crystal & space group & system & method & remark & result \\
\hline
manganese aluminum oxide spinel & - & at T = 300 K & r2SCAN+U & - & lattice thermal conductivity 19 W/(m K); isotopically pure lattice thermal conductivity 19 W/(m K); lattice thermal conductivity in 100 nm grains 11 W/(m K); lattice thermal diffusivity 6.5 mm²/s; isochoric heat capacity 2.90 MJ/(m³ K); heat capacity weighted anharmonic linewidth percent of frequency 1.1 \\
AsS2 & C2 & at T = 300 K & r2SCAN+rVV10 & - & median free path (heat carriers) 14 nm; median speed (heat carriers) 1.9 km/s; median lifetime (heat carriers) 6.3 ps \\
InCrSnF6 & P3m1 & - & r2SCAN+U+rVV10 and HSE06 & - & strongest infrared line 514 cm-1; strongest infrared line's intensity 1232 km/mol; total infrared intensity 3122 km/mol; highest polar longitudinal frequency 591 cm-1 \\
ordered Bi2Te1.5Se1.5 & Cm & holes & HSE06 with spin–orbit coupling & - & Seebeck coefficient at 900 K (doping 1e+18 per cm³) -21 μV/K; Seebeck coefficient at 900 K (doping 1e+19 per cm³) 45 μV/K; Seebeck coefficient at 900 K (doping 1e+20 per cm³) 215 μV/K; Seebeck coefficient at 900 K (doping 1e+21 per cm³) 80 μV/K \\
copper phosphide CuP10 & P-1 & electrons & r2SCAN with spin–orbit coupling & The undoped crystal's own electrons and holes change the coefficient by 10 μV/K or more up to 10¹⁸ per cm³ at 900 K, and the second set's often at heavier doping and lower temperature too. Those values hang on the gap, and on giving electrons and holes the same relaxation time. r2SCAN usually makes a gap too narrow. HSE06 gives these bands a gap of 1.67 eV & Seebeck coefficient at 900 K (doping 1e+18 per cm³) -614 μV/K; Seebeck coefficient at 900 K (doping 1e+19 per cm³) -476 μV/K; Seebeck coefficient at 900 K (doping 1e+20 per cm³) -280 μV/K; Seebeck coefficient at 900 K (doping 1e+21 per cm³) -98 μV/K \\
NaFeO2 (sodium ferrite) & Pna2_1 & at T = 600 K & r2SCAN+U & - & frequency below which heat is carried (50%) 63 cm-1; frequency below which heat is carried (90%) 180 cm-1 \\
Na3LiPb2O6 & C2/m & - & r²SCAN & - & rms displacement along one axis at 0 K (Na) 0.063 Å; rms displacement along one axis at 0 K (Li) 0.104 Å; rms displacement along one axis at 0 K (Pb) 0.029 Å; rms displacement along one axis at 0 K (O) 0.059 Å \\
CaMgP2Se6 & R3 & - & r2SCAN+rVV10 and r2SCAN & signs depend on the cell's orientation & piezoelectric stress coefficient (e11) 0.00 C/m²; piezoelectric stress coefficient (e14) 0.00 C/m²; piezoelectric stress coefficient (e15) 0.01 C/m²; piezoelectric stress coefficient (e22) -0.08 C/m²; piezoelectric stress coefficient (e31) -0.01 C/m²; piezoelectric stress coefficient (e33) -0.01 C/m² \\
MgZnTe2 & P3m1 & - & r2SCAN+rVV10 and r2SCAN & - & strongest Raman line 130 cm-1; strongest Raman line percent of area 34; strongest Raman line efficiency 23 ×10⁻⁹ per cm per sr; total Raman efficiency 68 ×10⁻⁹ per cm per sr; mean electronic permittivity 6.29 \\
intermetallic CaMg2Bi2 & P-3m1 & electrons & HSE06 with spin–orbit coupling & - & highest power factor over relaxation time (300 K) 17 ×10¹⁰ W/(m K² s); highest power factor over relaxation time (600 K) 49 ×10¹⁰ W/(m K² s); highest power factor over relaxation time (900 K) 84 ×10¹⁰ W/(m K² s) \\
intermetallic CaPtIn & Pnma & - & r²SCAN & - & highest mode slope 4.5 cm-1/GPa; highest mode Gruneisen parameter 1.81; least Gruneisen parameter of modes from 50 cm-1 0.8; bulk modulus 81 GPa \\
lanthanum scandium molybdenum oxide LaScMoO6 & P312 & - & r²SCAN & - & largest shear thickness coupling k2 4.5 %; largest clamped film e31f 1.89 C/m²; largest harvesting figure 11.5 GPa \\